Crystal	Symmetry	Case	Method	Result	experiment
TcMo2KTe3	Pm	-	r2SCAN+rVV10	density 6.50 g/cm3; cohesive energy 4.38 eV per atom; electronic DOS g(E_F) 0.395 per eV per atom	-
LiReO4	C2/m	-	DFT-r2SCAN	density 5.21 g/cm3; energy above the convex hull of competing phases 11 meV atom⁻¹; cohesive energy 5.40 eV per atom	LiReO4 (P-1): density 4.81 g/cm³
HfRhSi	Pnma	-	DFT-PBEsol	density 11.13 g/cm3; electronic DOS g(E_F) 0.68 per eV per atom	-
DyGaO3	P63cm	-	DFT-r2SCAN	density 7.59 g/cm3; energy above the convex hull of competing phases 39 meV atom⁻¹	-
chalcopyrite InAlAs2	I-42d	-	r2SCAN+rVV10	density 4.81 g/cm3; energy above the convex hull of competing phases 0 meV atom⁻¹; cohesive energy 3.61 eV per atom	-
AlPt2	Pnma	-	r2SCAN+rVV10	density 15.97 g/cm3; energy above the convex hull of competing phases -10 meV atom⁻¹; cohesive energy 6.22 eV per atom; electronic DOS g(E_F) 0.36 per eV per atom	-
Ba2MgMoN4	P3121	-	DFT-r2SCAN	density 5.09 g/cm3; energy above the convex hull of competing phases -9 meV atom⁻¹; cohesive energy 4.89 eV per atom	-
TiMg3O2N2	Fmm2	-	r2SCAN+rVV10	density 3.89 g/cm3; cohesive energy 5.44 eV per atom	-
YLuSb2	P4/mmm	-	r2SCAN+rVV10	density 7.36 g/cm3; energy above the convex hull of competing phases 7 meV atom⁻¹; cohesive energy 4.94 eV per atom; electronic DOS g(E_F) 0.11 per eV per atom	-
Ga2InPd3Li3Ge3	Pbam	-	DFT-r2SCAN	density 6.91 g/cm3; energy above the convex hull of competing phases 61 meV atom⁻¹; cohesive energy 3.50 eV per atom; electronic DOS g(E_F) 0.29 per eV per atom	-
PrThB4C4	P4/m	-	DFT-r2SCAN	density 6.88 g/cm3; energy above the convex hull of competing phases 13 meV atom⁻¹; electronic DOS g(E_F) 0.26 per eV per atom	-
Zn3Mg2Si4As9	P1	NSP calculation	DFT-r2SCAN	density 4.24 g/cm3; cohesive energy 3.21 eV per atom; electronic DOS g(E_F) 0.311 per eV per atom	-
PbSn(OH)4	C2	-	r2SCAN+rVV10	density 5.36 g/cm3; energy above the convex hull of competing phases 100 meV atom⁻¹; cohesive energy 3.86 eV per atom	-
CaAgBr3	R3c	-	r2SCAN+rVV10	density 4.42 g/cm3; energy above the convex hull of competing phases 21 meV atom⁻¹; cohesive energy 3.50 eV per atom	-
Re2AgNaO8	I-4	-	r2SCAN+rVV10	density 6.52 g/cm3; energy above the convex hull of competing phases 1 meV atom⁻¹; cohesive energy 5.30 eV per atom	-
Sc2LiSbO6	R3	-	DFT-r2SCAN	density 4.64 g/cm3; energy above the convex hull of competing phases 39 meV atom⁻¹; cohesive energy 5.74 eV per atom	-
TiOF	Pmn2_1	-	DFT-r2SCAN	density 3.96 g/cm3; energy above the convex hull of competing phases 34 meV atom⁻¹; cohesive energy 6.15 eV per atom	TiOF (rutile, P42/mnm): density 4.22 g/cm³ (X-ray density, X-ray cell)
Ba2Tl2Si2O7	R-3m	-	DFT-r2SCAN	density 5.21 g/cm3; energy above the convex hull of competing phases 207 meV atom⁻¹; cohesive energy 5.34 eV per atom	-
RhCaKH6	F-43m	-	DFT-r2SCAN	density 2.95 g/cm3; energy above the convex hull of competing phases -10 meV atom⁻¹; cohesive energy 3.02 eV per atom	-
chalcopyrite MgSiP2	-	-	DFT-r2SCAN	density 2.28 g/cm3	density 2.3 g/cm³ (chalcopyrite, 298 K, X-ray)
NbZn3N4	P-43m	-	DFT-r2SCAN	density 5.80 g/cm3; energy above the convex hull of competing phases 149 meV atom⁻¹; cohesive energy 4.08 eV per atom; electronic DOS g(E_F) 0.57 per eV per atom	-
NiZr6Te2	P-62m	-	DFT-r2SCAN	density 7.48 g/cm3; energy above the convex hull of competing phases -52 meV atom⁻¹; cohesive energy 5.47 eV per atom; electronic DOS g(E_F) 0.50 per eV per atom	-
CuNaH3	Pm-3m	-	DFT-r2SCAN	density 3.58 g/cm3; cohesive energy 2.48 eV per atom; electronic DOS g(E_F) 0.111 per eV per atom	-
Pt2Ir3B	R3m	-	DFT-r2SCAN	density 20.17 g/cm3; energy above the convex hull of competing phases 163 meV atom⁻¹; cohesive energy 6.47 eV per atom; electronic DOS g(E_F) 0.81 per eV per atom	-